Computed values

When Sr<sub>2</sub>Ca<sub>2</sub>Bi<sub>2</sub>S (I4/mmm) is calculated with r2SCAN+rVV10 and r2SCAN, the average ħω_LO is 17 meV.
We ran HSE06 on KCd(CO<sub>3</sub>)F (P-6c2) and found that its high-frequency dielectric constant is 2.43, its RI is 1.56, its optical birefringence is 0.124, its below-gap reflectance is 0.048 and its electronic contribution to the polarizability is 7.80 Å³ per formula unit.
We ran r²SCAN on KAsF<sub>6</sub> (potassium hexafluoroarsenate) (R-3) and found that its axial strain ε<sub>a</sub> (%) at a volume strain of 1% is 0.34 and its Δc/c (%) per 1% ΔV/V is 0.32.
When Co<sub>4</sub>SnS<sub>8</sub> (F-43m) is calculated with r²SCAN (remark: without LO-TO splitting), the top zone-centre optical mode is 415 cm^-1.
We ran r²SCAN on SrNiGe<sub>2</sub> (Cmcm) and found that its energy of the highest-frequency phonon mode is 30 meV.
When p-type transport in TlNdSe<sub>2</sub> (R-3m) is calculated with HSE06, the maximum S²σ/τ at 300 K is 2.2 ×10¹⁰ W/(m K² s), the maximum S²σ/τ at 600 K is 6.0 ×10¹⁰ W/(m K² s) and the maximum S²σ/τ at 900 K is 11 ×10¹⁰ W/(m K² s).
We ran r2SCAN+rVV10 on InGa<sub>7</sub>Sb<sub>8</sub> (F-43m) and found that its DOS-weighted average phonon frequency ω<sub>av</sub> is 143 cm^-1, its Debye temperature from the mean phonon frequency is 274 K, its max. phononic bandgap width is 8 cm^-1, its ZPE is 26.6 meV atom⁻¹ and its specific isochoric heat capacity c<sub>v</sub> at T = 298 K is 0.241 J/(g K).
When C<sub>2</sub>H<sub>6</sub>AlBr<sub>3</sub>Te (Pbcm) is calculated with r2SCAN+rVV10 (remark: without LO-TO splitting), the top zone-centre optical mode is 3180 cm^-1.
We ran r2SCAN+rVV10 on KYTe<sub>2</sub> (R-3m) (temperature: 300 K) and found that its 100 × F<sub>cubic</sub>/F<sub>harmonic</sub> at classical thermal displacements is 22, its four-phonon percentage of the total scattering rate of heat-carrying phonons is 11 and its percentage contribution of tunneling to thermal conductivity is 2.
When Tl<sub>2</sub>Sr<sub>3</sub>I<sub>8</sub> (C2/m) is calculated with r2SCAN+rVV10, the Tl-projected ⟨ω<sub>ph</sub>⟩ is 39 cm^-1, the Sr-projected ⟨ω<sub>ph</sub>⟩ is 106 cm^-1 and the I-projected ⟨ω<sub>ph</sub>⟩ is 62 cm^-1.
We ran r2SCAN and r2SCAN+rVV10 on Ca<sub>4</sub>BiNTe (Cmcm) and found that its static dielectric constant ε<sub>0</sub> is 17.3.
When K<sub>2</sub>ZrSi<sub>3</sub>O<sub>9</sub> (P6<sub>3</sub>/m) is calculated with r²SCAN, the position of the strongest infrared absorption band is 975 cm^-1, the intensity of the strongest infrared line is 3551 km/mol, the total integrated IR intensity is 12370 km/mol and the frequency of the highest polar LO mode is 1128 cm^-1.